Simulation summary

alpha-quartz SiO2 (P3221), interstitial N, charge -1 by r2SCAN => Bader charge of one O atom 0.7 Å from the defect center -0.92 e, Bader charge of one Si atom 2.0 Å from the defect center 3.19 e, Bader charge of one Si atom 2.1 Å from the defect center 3.19 e, Bader charge of one Si atom 2.3 Å from the defect center 3.24 e, Bader charge of one O atom 2.6 Å from the defect center -1.62 e, Bader charge of one O atom 2.7 Å from the defect center -1.62 e
monoclinic HfO2 (P21/c), F on O's site next to interstitial H, charge -2, on the O site with 4 Hf at 2.14 to 2.25 Å by r2SCAN => Bader charge of one O atom 2.8 Å from the defect center (lower value of the 2 types at that distance) -1.35 e, net Bader charge of one oxygen atom located 2.8 Å from the center of the defect, for the higher-valued of 2 kinds of site there -1.28 e, Bader charge of one O atom 2.9 Å from the defect center -1.30 e, Bader charge of one O atom 3.2 Å from the defect center -1.29 e, mean net Bader charge of 2 oxygen atoms located 3.3 Å from the center of the defect (algebraically lower of 2 site types there) -1.36 e, net Bader charge of one oxygen atom located 3.3 Å from the center of the defect, for the higher-valued of 2 kinds of site there -1.29 e